DFT results

LC-ωPBE-D3(BJ)/SMD//B3LYP-D4 run on Si-O bond breaking by H2O in the water-solvated SiF₃-OSi(OH)₃ cluster model of SiO₂, 4 further explicit waters, in pure water, associative path (remark: this method missed its lab check; the vibrations don't confirm a saddle) finished: Gibbs energy of the first transition state relative to the separated reactants (Si-O forms, 25 °C) = 27.9 kJ/mol
r²SCAN on HSE06 geometries run on diamond-cubic germanium [No. 227], Pt on a lattice site (Pt_Ge), at the measured lattice, charge -1, spin 1/2, about Cs symmetry, nucleus: Ge with 1 Pt at 2.37 Å and 3 Ge at 2.40 to 2.49 Å, 2.37 Å from the atom with the most spin (remark: sensitive to the k-mesh; rough, as it's sensitive to the k-mesh; the isotropic part lacks core polarization) finished: isotropic ⁷³Ge hyperfine coupling a = 7.87 MHz, axial ⁷³Ge hyperfine coupling b (A∥ = a + 2b) = 0.48 MHz
PBEsol ΔSCF on r²SCAN+rVV10 geometries run on Si(100)-(2×1), with one F on each dimer atom, surface Si atom (bonded to H and 3 Si; 1.5 Å below the adsorbate-free surface's top heavy atom) beside reacted SiH3(NMe2) (split into C2H8FNSi (with F from the slab, with no bond to the surface) and H (on Si)), coverage 0.85 per nm² (remark: its lab check passed, but had no case like this; other products may be lower) finished: core-level Si 2p3/2 binding energy (from the vacuum level of the adsorbate-free surface, calibrated to one measured line) = 105.73 eV, core-level Si 2p3/2 binding-energy shift (relative to the substrate's own line) = 0.09 eV
RPBE + harmonic transition-state theory on rescaled r²SCAN geometries and vibrations run on Al₃Ni₂ [No. 164], P interstitial migration, at rest P takes a site of Al and pushes that atom out, in the fastest direction, within the (001) plane, under 1 bar each of PH3 and H2, as if the solution stayed dilute and no compound formed (remark: not checked against measurements; one saddle of the network is mostly a move of host atoms, with an assumed prefactor) finished: log10 of the permeability in atoms/(m s) (100 °C) = 0.6, log10 of the permeability in atoms/(m s) (400 °C) = 10.7, log10 of the permeability in atoms/(m s) (800 °C) = 15.5
RPBE//rev-vdW-DF2 run on reaction CO* → C* + O* on Al-terminated γ-TiAl(110) precovered with 17.5 Al per nm², 1.37 nm² cell finished: activation barrier from the adsorbed reactant = 0.12 eV, reverse activation barrier from the separately adsorbed products = 1.82 eV, energy of the transition state relative to the gas-phase reactant = 0.21 eV, energy of the transition state less that on the clean surface, both relative to the gas = 0.60 eV
RPBE on r²SCAN geometries run on osmium (Os) [No. 194], K diffusion by exchange with a vacancy, on Os's site, paired with a vacancy of Os (remark: not checked against measurements) finished: migration barrier (within the (001) plane) = 3.11 eV, upper bound on the migration barrier (in all three dimensions) = 3.27 eV, top of the highest hop in which the guest moves (above the lowest guest-vacancy pair) = 3.11 eV, solute-vacancy binding energy (positive if they attract) = 1.59 eV
transition-state theory on r²SCAN+rVV10 run on Si₃₀C₁₀O₅₅H₃₀ supercell representing OSG (SiCOH) with 1 terminal methyl per 3 Si, reaction Si-CH3 + HBr → Si-Br + CH4 of one molecule with one Si-CH3 bond, at one 1.84 Å bond picked for a low transition state, with the attacked Si bonded to 3 O and 1 C, and the leaving C to 3 H and 1 Si at angles of 111°, 111° and 111° to the bond (remark: not checked against measurements; the glass is a bond-switching model; may be several orders of magnitude too high; no tunnelling or back reaction) finished: log10 of the rate constant in s⁻¹ (once the molecule is beside the bond, 25 °C) = -16.8, log10 of the rate per bond in s⁻¹ (in equilibrium with the gas at 1 bar, 25 °C) = -18.1
HSE06-D3(BJ)//r²SCAN+rVV10 run on amorphous Ta₂O₅ with an areal OH density of 4.7 groups/nm², reaction O-H* + O-Zr(C5H5)(NMe2)2* → (O)2Zr(C5H5)(NMe2)* + HNMe2 (later ligand exchange; following O-H* + ZrCp(NMe2)3 → O-Zr(C5H5)(NMe2)2* + HNMe2; the grafted Zr is bonded to one O of the surface; one surface proton has also moved), 1.27 nm² cell (remark: r2SCAN+rVV10 missed its lab check on barriers; a higher saddle may lie on the way; one patch of a glass that a learned potential made; the forward barrier counts from a state in which a bond has already changed; the saddle covers only a later part of the step; the saddle covers only part of the step; the saddle may be that of another motion; the starting surface has a lower form) finished: reverse barrier (from the adsorbed products) = 0.71 eV
r²SCAN-D4//ωB97X-D3(BJ) run on homogeneous gas-phase step Cu(2,4-pentanedionate)2 + O ⟶ Cu(CH₃C(O)CHC(CH₂)O)(2,4-pentanedionate) + OH, acac: acetylacetonate (remark: the same calculation in ωB97M-V missed its lab check on activation energies) finished: activation enthalpy at 298 K (from separated reactants, quartet path) = -26.1 kJ/mol
r²SCAN + transition-state theory run on H-occupied O vacancy in amorphous In-Sn oxide with In:Sn = 9:1, mean over sites (remark: a learned potential made the glass; not checked against measurements; in r2SCAN it would probably ionise first at most sites) finished: log10 of the lowest-barrier hop's rate per second (charge +1, H moves among the metals, at 100 °C) = -6.2, log10 of the lowest-barrier hop's rate per second (charge +1, H moves among the metals, at 250 °C) = -0.7, log10 of the lowest-barrier hop's rate per second (charge +1, H moves among the metals, at 400 °C) = 2.3
ωB97M-V//ωB97X-D3(BJ) run on pre-reactive complex for gas-phase ligand exchange between ZrHCl₃ and AlH₃ to form ZrH₂Cl₂ and AlH₂Cl, singlet (remark: not checked against measurements) finished: enthalpy at 298 K relative to the separated reactants = -149.5 kJ/mol
RPBE + harmonic transition-state theory on rescaled r²SCAN geometries and vibrations run on iridium oxide (IrO₂) [No. 136], B interstitial migration, in the slowest direction, within the (001) plane (remark: not checked against measurements; most of the impurity would be trapped at vacancies, so a measured diffusivity would be lower) finished: log10 of the diffusivity in m²/s (100 °C) = -41.1, log10 of the diffusivity in m²/s (400 °C) = -25.5, log10 of the diffusivity in m²/s (800 °C) = -18.2, activation energy of diffusion (Arrhenius slope at 400 °C) = 2.60 eV, log10 of the diffusion prefactor D0 in m²/s (400 °C) = -6.0